DFT (r2SCAN) run on Au2IrSc3 (P4/mmm, No. 123) finished: ε_2^inter(3 eV) = 6.7, ε_2^inter(5 eV) = 9.9
DFT (r2SCAN) run on WPtRbO6 (Imma, No. 74) finished: 5d-projected local density of states at the Fermi level per eV per platinum atom = 0.75, 5d-projected local density of states at the Fermi level per eV per tungsten atom = 0.042, 2p-projected local density of states at the Fermi level per eV per oxygen atom = 0.30
r²SCAN+rVV10 shifted to the HSE06 gap run on NpSc2Cs2S6 (C2/m, No. 12) finished: n(0) = 2.16, electronic contribution to the dielectric constant = 4.66, refractive index at a wavelength of 589 nm = 2.25, optical birefringence (λ → ∞) = 0.151, 589 nm birefringence = 0.191, Abbe coefficient = 16
DFT (r2SCAN) run on Tc2AgRbO8 (C2/m, No. 12) finished: average Bader charge of Rb = 0.92 e, average Bader charge of Ag = 0.84 e, average Bader charge of Tc = 2.57 e, average Bader charge of O = -0.86 e
r²SCAN+U+rVV10 run on CsAgV2Cl8 (P-3) finished: Weiss temperature = 2.9 K
DFT (r2SCAN) run on Y3Zn7Ga4 (C2/m) finished: reflectivity at 450 nm = 57 %, reflectivity at 550 nm = 58 %, reflectivity at 633 nm = 61 %, reflectivity at 650 nm = 61 %
DFT (r2SCAN) run on Al7InSr2 (P-4m2, No. 115) finished: 4d-projected local density of states at the Fermi level per eV per strontium atom = 0.15, 5s-projected local density of states at the Fermi level per eV per indium atom = 0.066, 5p-projected local density of states at the Fermi level per eV per indium atom = 0.11, 3p-projected local density of states at the Fermi level per eV per aluminum atom = 0.16
r²SCAN+rVV10 run on AgTmFr2Cl6 (Fm-3m, No. 225) finished: Ag 4d orbital occupancy per atom = 9.9, occupied Ag 4d band center relative to the valence band maximum = -1.43 eV, Tm 5d orbital occupancy per atom = 1.8, Cl 3p orbital occupancy per atom = 5.6, occupied Cl 3p band center relative to the valence band maximum = -2.16 eV
DFT (r2SCAN) run on Sn4Ti6Sc (R-3m, No. 166) finished: magnitude of m_s(Ti) with SOC = 0.86 μ_B, net spin moment with SOC = 6.38 μB per formula unit
r²SCAN+rVV10 run on Sr2InGaN (P21/m) finished: position of the reflectivity dip = 570 nm, reflectance at the dip minimum = 38 %
DFT (r2SCAN) run on AuRbC2 (P4/mmm, No. 123) finished: effective mass of electrons in the (001) plane = 0.93 m_e, electron m* (∥ c) = 0.22 m_e
DFT (r2SCAN) run on ScZr2Sn (P4/mmm) finished: Fermi-level density of states = 1.16 per eV per atom
DFT (r2SCAN) run on Rh8Ta (I4/mmm, No. 139) finished: L* = 85, colour parameter a* = 4, yellowness (b*) = 1, CIELAB chroma C* = 5
r²SCAN+U run on Gd2CoPo2O14S2 (P-1, No. 2) finished: energy above the convex hull = 0.0 meV/atom, ρ_calc = 6.20 g cm⁻³, E_form (SOC) = -2.030 eV atom⁻¹
DFT (r2SCAN) run on CdPbTeO6 (P-31c, No. 163) finished: nearest-neighbour bond length d(Te–O) = 1.94 Å, nearest-neighbour bond length d(Pb–O) = 2.17 Å, nearest-neighbour bond length d(Cd–O) = 2.34 Å
DFT (r2SCAN) run on NbGdSrBaO6 (P-1, No. 2) finished: Curie point T_c = 0.41 K, MFA critical temperature T_c = 0.55 K, Weiss temperature = 0.55 K, energy width of the spin-wave spectrum = 0.066 meV, magnon stiffness = 0.18 meV Å², A_ex = 0.00 pJ/m